Simulation summary

Calculations on a surface Zn atom (bonded to H and 3 O; 1.0 Å below the adsorbate-free surface's top heavy atom) beside reacted SiH4 (split into SiH3 (on O) and H (on Zn)) on hydroxylated wurtzite ZnO(0001) (5.6 bridging OH/nm²) (adsorption density 0.92 nm⁻²) with PBEsol ΔSCF on r2SCAN+rVV10 geometries (remark: its lab check passed, but had no case like this; the slab has an unscreened polarization field; the slab's own field lowers the top's lines by roughly 0.2 eV against the substrate's; other products may be lower) yield a core-level Zn 2p3/2 binding-energy shift (relative to the substrate's own line) of -0.06 eV.